Benchmark for Nd2Mo3O12 (C2/c)

### Density
| source | value | notes |
|---|---|---|
| expt. | 5.14 g/cm³ | - |
| DFT-r2SCAN | 5.16 g/cm³ | calculated |
| DFT-HSE06 | 5.11 g/cm³ | calculated |